## wurtzite aluminium nitride, Ti–Mg complex (Ti_Al–Mg_Al), lowest-energy configuration for each charge state
HSE results
remark: not checked against measurements
transition level above the valence band top at a hydrostatic volume change of -1.5% (+1/0): 0.197 eV
transition level above the valence band top at a hydrostatic volume change of +1.5% (+1/0): 0.228 eV
transition level above the valence band top at -2% biaxial strain in the (001) plane (+1/0): 0.270 eV
transition level above the valence band top at +2% biaxial strain in the (001) plane (+1/0): 0.143 eV
transition level above the valence band top at -1% strain under uniaxial stress along [100] in the most favourable orientation (+1/0): 0.228 eV
transition level above the valence band top at +1% strain under uniaxial stress along [100] in the most favourable orientation (+1/0): 0.199 eV

## gaseous VH(vinyl)3, name: hydridotrivinylvanadium
binary-encounter-Bethe (BEB) theory on Hartree-Fock orbitals with an ωB97M-V threshold results
remark: not checked against measurements
electron-impact ionization rate coefficient (Maxwellian electrons, kT = 2 eV): 6.5e-16 m³/s
electron-impact ionization rate coefficient (Maxwellian electrons, kT = 3 eV): 4.7e-15 m³/s
electron-impact ionization rate coefficient (Maxwellian electrons, kT = 5 eV): 2.8e-14 m³/s
electron-impact ionization rate coefficient (Maxwellian electrons, kT = 10 eV): 1.3e-13 m³/s

## α-aluminium oxide [R-3c], vacancy–Y complex (Va_Al–Y_Al), q = -3
r²SCAN results
Bader charge of O (one atom 2.7 Å from the defect's centre): -1.67 e
Bader charge of O (one atom 3.0 Å from the defect's centre): -1.54 e
Bader charge of O (one atom 3.1 Å from the defect's centre): -1.65 e
Bader charge of O (one atom 3.5 Å from the defect's centre): -1.64 e
Bader charge of Al (one atom 3.9 Å from the defect's centre): 2.51 e
Bader charge of O (one atom 4.0 Å from the defect's centre): -1.62 e

## amorphous Ga2O3, O atom (bonded to 3 Ga; 2.99 Å from the defect) at interstitial H (charge -1; as a hydroxyl; nearest metals Ga at 2.5 Å, Ga at 2.6 Å, Ga at 3.1 Å, Ga at 3.1 Å and Ga at 3.2 Å)
r²SCAN results
remark: such values missed their lab check; a learned potential made the glass; metals trap two of the electrons; includes a lasting rearrangement of the glass
quadrupole coupling C_Q of ¹⁷O: 4.79 MHz
field-gradient asymmetry η: 0.46

## clean Ni(111) single-crystal surface, ordered monolayer of the thiol C18H38S (R-SH → RS* + ½ H2, R = octadecyl), 3.85 × 10¹⁴ molecules/cm², 1 per cell
r2SCAN+rVV10 on rev-vdW-DF2 geometries results
remark: this kind of calculation missed its lab check; such changes were mostly too negative
change in work function on coating: -1.76 eV

## the gas-phase protolysis MoH2(EtCp)2 + N2H4 → MoH(NH2NH)(EtCp)2 + H2
PW6B95-D3(BJ)//ωB97X-D3(BJ) results
remark: the same calculation in ωB97M-V missed its lab check on activation energies
activation enthalpy at 298 K (from separated reactants, singlet path): 236.9 kJ/mol

## otherwise clean GaN(10-10), reaction CH3* + H* → CH4(g) (recombinative desorption) at two top atoms that face each other across a trough (Ga-CH3 and N-H), 1.32 nm² cell
ωB97M-V//r2SCAN+rVV10 results
remark: not checked against measurements
reaction energy (to the separated products): 1.18 eV
reaction energy (to the adsorbed products, before desorption): 0.90 eV
desorption energy of the gaseous product: 0.28 eV

## a-SiO2 (4.1 F/nm²), etch step (*O)SiF3 + ClF3(g) → *OClF2 + SiF4(g) (ClF3 breaking the last Si-O back bond; once the site has reacted with 2 HF), reacting Si initially has nearest neighbors F at 1.56, 1.57 and 1.57 Å and O at 1.60 Å and loses its bond to the one at 1.60 Å, 1.45 nm² cell
HSE06-D3(BJ)//r2SCAN+rVV10 results
remark: one edge is a state of the slab's back; one patch of a glass that a learned potential made; one site of one small amorphous model; the surface is metastable, as it has a lower form
lowest unoccupied level of the slab (after the step, with any gaseous product gone, relative to vacuum): -4.30 eV

## Pd_Ti substitutional defect in amorphous Ti47N33O20, arithmetic mean over sites
r²SCAN results
remark: not checked against measurements; a learned potential made the glass; only 2 sites gave a value; sites were chosen for an easy hop of the host's atom
binding energy to a neighbouring Ti vacancy (positive if they attract): -0.47 eV
activation energy of the vacancy hop relative to Ti's own (barrier difference less binding): -0.18 eV

## OH-terminated amorphous InGaZnO4 (6.9 OH nm⁻²), band of the rock of CH3 bonded to C (mixed with the twist of CH2 bonded to C and Zn; the higher in wavenumber of 2 such; one mode per cell) at the reacting site before the step O-H* + O-ZnEt* → (O)2Zn* + C2H6 (earlier: ZnEt2 binds at O-H and loses Et as C2H6), cell area 1.2 nm²
rev-vdW-DF2 results
remark: such values missed their lab check in r2SCAN+rVV10; one small patch, and a learned potential made the glass
harmonic wavenumber: 1214 cm-1

## SiH2I2* scission to SiH2I* + I* over Ni-terminated δ-phase Ni2Si (100) (lattice axes b < a < c) carrying 2.9 preadsorbed CH2CHCH2 per nm², surface cell area 1.05 nm²
harmonic transition-state theory on rev-vdW-DF2 results
remark: this method missed its lab check on clean surfaces' barriers; the barrier may be too high, as the path starts above the reactants' lowest state; the saddle has no imaginary mode on a rigid slab; the layer rearranges into a higher form than its reference, and a lower one may exist; the barrier may be too low, as DFT didn't follow the whole path
log10 of the reaction probability per collision from the gas (300 °C, if the layer doesn't block it): -1.0

## the reaction Al(CH3)2Cl* → Al(CH3)Cl* + CH3* on Al/Ir-terminated IrAl(110) precovered with 3.9 Al per nm², 1.02 nm² cell
r2SCAN+rVV10//rev-vdW-DF2 results
remark: the same calculation in rev-vdW-DF2 missed its lab check on clean surfaces' barriers; the saddle is mainly another motion than the bond's breaking; further bonds break past the saddle
energy of the transition state relative to the gas-phase reactant: -1.45 eV

## gas-phase ligand exchange between WBr5 and SiH2Cl2 to form WBr4Cl and SiH2BrCl
transition-state theory with Eckart tunneling on r2SCAN-D4//ωB97X-D3(BJ) results
remark: not checked against measurements; strong spin-orbit coupling is left out
log10 of the rate constant in cm³ molecule⁻¹ s⁻¹ (100 °C, high-pressure limit): -24.9
log10 of the rate constant in cm³ molecule⁻¹ s⁻¹ (200 °C, high-pressure limit): -23.0
log10 of the rate constant in cm³ molecule⁻¹ s⁻¹ (300 °C, high-pressure limit): -21.7
log10 of the rate constant in cm³ molecule⁻¹ s⁻¹ (400 °C, high-pressure limit): -20.7

## diamond cubic Si [Fd-3m], Sn on Si's site next to Zn on Si's site, net spin 0 μB at charge 0 and 1 μB at charge -1
DD-r2SCAN results
remark: such barriers missed their lab check, and real ones can be far lower
Marcus capture barrier (electron capture at charge 0): 1.16 eV
Marcus capture barrier (hole capture at charge -1): 0.28 eV

## intermediate of the gas-phase ligand exchange Pt(CH3)2(cod) + SiH(CH3)3 → PtH(CH3)(cod) + Si(CH3)4, singlet, whose only reacting bonds are the old Pt-C and the new Pt-H; cod: 1,5-cyclooctadiene
r2SCAN-D4//ωB97X-D3(BJ) results
remark: not checked against measurements
enthalpy at 298 K relative to the separated reactants: 12.6 kJ/mol

## reaction Ir(MeCp)(chd)* → Ir(chd)* + (MeCp)* on Ir(111) precovered with 5.6 NH per nm², 1.61 nm² cell, chd: 1,3-cyclohexadiene
harmonic transition-state theory on RPBE//rev-vdW-DF2 results
remark: the layer has a lower arrangement that the search missed; the search may have missed a lower arrangement of the layer; DFT didn't follow the whole path; may be too fast, as any rise to the separated fragments isn't counted; the reactant is unbound in this method, so this means little
log10 of the forward rate constant in s⁻¹ (200 °C): -9.4
log10 of the forward rate constant in s⁻¹ (300 °C): -5.3
log10 of the forward rate constant in s⁻¹ (400 °C): -2.5

## amorphous indium gallium oxide with an atomic In:Ga ratio of 3:1, Ga atom (neighbours O at 1.91, 1.94, 2.01 and 2.11 Å; H at 1.60 Å; nearest metal Ga at 3.11 Å; 1.6 Å from the defect) at interstitial H (charge -1; as H on metal; nearest metals Ga at 1.6 Å, Ga at 2.9 Å, In at 2.9 Å, In at 3.0 Å and Ga at 3.2 Å)
r²SCAN results
remark: not checked against measurements; a learned potential made the glass; usually not the lowest form at this charge; without the cell's charged background, about 0.2 eV higher per unit of positive charge; with the core hole its sign may differ
initial-state Ga 1s binding-energy shift (relative to its element's mean in the defect-free film): -0.40 eV
initial-state Ga 1s binding-energy shift (relative to the same atom without the defect): -0.61 eV

## short-circuited Pt(001)/PbTiO3(001)/Pt(001) capacitor with a tetragonal P4mm film, 17 cation planes, PbO-terminated, fcc Pt strained to the film, abrupt single-domain model, Ba in place of all the outermost cations at the top interface, polarized toward the top interface
r2SCAN+rVV10 results
remark: not checked against measurements; carriers spilled into the film in r2SCAN+rVV10, so barriers and fields reflect a pinned band edge, not the interface
out-of-plane polarization in the film's middle as a share of the bulk's: 78 %

## the reaction NiCl2* + SiH3* → NiCl* + SiH3Cl* on Ni/Si-terminated NiSi(010) (axes b < a < c)
r2SCAN+rVV10//rev-vdW-DF2 results
remark: the same calculation in rev-vdW-DF2 missed its lab check; a pose with a barely broken bond is lower
activation barrier from the separately adsorbed reactants: 0.34 eV

## hydroxyl-terminated wurtzite ZnO(0001) with bridging OH at a surface density of 5.6 nm⁻², C atom (in C4H12GaN2; bonded to 3 H and N; C-N 1.47 Å; one of 2 alike) of the adsorbed product of the step O-H* + Ga(NMe2)3 → O-Ga(NMe2)2* + HNMe2, coverage = 0.92/nm2
HSE06 ΔSCF on r2SCAN+rVV10 geometries results
remark: not checked against measurements; the slab has an unscreened polarization field; the product may have lower forms
core-level C 1s binding-energy shift (relative to C bonded to 3 H and N in gaseous Ga(NMe2)3): -2.25 eV

## monoclinic hafnium dioxide, S–Ca complex (S_O–Ca_Hf), charge +1, spin 1/2, on the O site with 3 Hf at a mean 2.08 Å, about C1 symmetry, nucleus: O with 3 Hf at 2.04 to 2.13 Å, 2.62 Å from the atom with the most spin
r2SCAN on HSE06 geometries results
remark: this charge is never the stable one; in a test radical the isotropic part was over 25% off the all-electron value
isotropic ¹⁷O hyperfine coupling a: -13.3 MHz
axial ¹⁷O hyperfine coupling b (A∥ = a + 2b): -6.19 MHz

## H_i defect in amorphous In-Ga-Zn oxide, cation ratio In:Ga:Zn = 1:4:1, simulation cell of 174 atoms, sample ID 6, Fermi level at the conduction band bottom, energies vs. ½H2
HSE results
remark: a learned potential made the glass; the activation energy is too high, to judge by measurements
lowest formation energy plus long-range migration barrier (charge +1): 0.68 eV

## 180° wall between polar domains on the (10-10) plane of wurtzite AgI, zigzag-type domain wall, IDB* configuration, strained biaxially by +3% transverse to the polar axis
LDA on r2SCAN+rVV10 geometries results
remark: not checked against measurements; the functionals may have ended in unlike forms of the wall
wall energy: 20.2 mJ/m²

## H-terminated Ge(111) (one H per surface Ge atom), etch step (*Ge)GeF3 + F2(g) → *GeF + GeF4(g) (F2 breaking the last Ge-Ge back bond; once the site has reacted with 2 HF), 1.25 nm² surface cell
r2SCAN+rVV10 results
remark: its k-points omit Γ, so the gap may be too wide
theoretical gap of the thin slab with its surface states (before the step): 1.47 eV

## wet-etch reaction in which liquid water breaks the Ge-Ge bond of germanium modeled as a Ge(OH)2F-GeH3 cluster, neat H₂O, associative path, 3 added explicit H₂O
ωB97M-V/C-PCM//B3LYP-D4 results
remark: this method missed its lab check
Gibbs energy of the reactant complex relative to the separated reactants (25 °C): 17.2 kJ/mol
Gibbs energy of the first transition state relative to the separated reactants (Ge-O forms and 2 H transfers, 25 °C): 61.7 kJ/mol
Gibbs energy of the first intermediate relative to the separated reactants (adduct, 25 °C): 52.4 kJ/mol
Gibbs energy of the second transition state relative to the separated reactants (Ge-Ge breaks, 25 °C): 164.0 kJ/mol
Gibbs energy of the second intermediate relative to the separated reactants (with the bond broken and a new group on the center, 25 °C): 161.2 kJ/mol

## C [Fd-3m], Mg on C's site next to Si on C's site, charge +1, spin 1/2, about Cs symmetry, nucleus: C with 3 C at 1.52 to 1.53 Å and 1 Si at 1.82 Å, 4.18 Å from the atom with the most spin
PBEsol on HSE06 geometries results
remark: probably depends on the cell's size
isotropic ¹³C hyperfine coupling a: 13.1 MHz
axial ¹³C hyperfine coupling b (A∥ = a + 2b): 8.65 MHz
net spin on the atom (in its Voronoi cell): 0.069 electrons

## an adlayer of Me-amd on Al/Ru-terminated RuAl(110), 1.77 nm² cell, Me-amd: N,N'-dimethylacetamidinate
RPBE//rev-vdW-DF2 results
remark: not checked against measurements; a forced packing, past saturation
mean formation energy per adsorbate (3.9 per nm², against CH4(g), NH3(g) and H2(g)): 6.14 eV

## formation of [WO3(C6H5O3)(OH)]²⁻ from [WO4]²⁻ and C6H6O3 in aqueous solution, ligand, in any protonation state: maltolate
PBE0-D3(BJ)/SMD//B3LYP-D4 with 12 explicit outer waters results
remark: not checked against measurements, and ωB97M-V/SMD's mean absolute error on binding constants is 2.5 log units
log10 of the equilibrium constant at 25 °C: -0.8

## clean TiN(100), reaction TiCl3* → TiCl2* + Cl* (further dissociation; following TiCl4 → TiCl3* + Cl*; the grafted Ti is bonded to one N of the surface), 1.16 nm² surface cell
transition-state theory on r2SCAN+rVV10 results
remark: not checked against measurements
log10 of the rate constant of crossing the barrier in s⁻¹ (100 °C): -1.5
log10 of the rate constant of crossing the barrier in s⁻¹ (200 °C): 1.5
log10 of the rate constant of crossing the barrier in s⁻¹ (300 °C): 3.5
log10 of the rate constant of crossing the barrier in s⁻¹ (400 °C): 4.8

## alpha-quartz germanium oxide, substitutional Mg impurity at the Ge site (Mg_Ge), charge +1, spin 3/2, about C2 symmetry, nucleus: O with 1 Ge at 1.82 Å and 1 Mg at 1.97 Å, with the most spin, mean of 2 alike
r2SCAN on HSE06 geometries results
remark: a lower, rearranged state exists; the ground state is unsure; in a test radical the isotropic part was over 25% off the all-electron value
isotropic ¹⁷O hyperfine coupling a: -31.1 MHz
axial ¹⁷O hyperfine coupling b (A∥ = a + 2b): -41.8 MHz

## cubic Al1 Os1 [Pm-3m], vacancy-mediated migration of Zn, substitutional on the Os site, paired with an Os vacancy, chemical potentials limited by the elemental phases or spontaneous vacancy formation, competing compounds neglected
RPBE on r2SCAN geometries results
remark: the same calculation in r2SCAN missed its lab check; an upper bound; diffusion in real samples may be far faster
activation energy of diffusion with equilibrium vacancies (Os-rich): 3.88 eV
activation energy of diffusion with equilibrium vacancies (Al-rich): 3.15 eV

## wurtzite-phase AlN (0001) layer between two grounded Ti-terminated TiN (111) contacts, 8 cation planes thick, rock-salt TiN strained to fit the film, abrupt single-domain model, with 1 N added for each outermost cation at its top interface, at the top electrode
TASK on r2SCAN+rVV10 geometries results
remark: the same calculation in r2SCAN+rVV10 missed its lab check; an electrode reconstructed; includes any change in the interface's bonding
change in the electron barrier on polarization switching (pointing away from the electrode minus toward it): 0.82 eV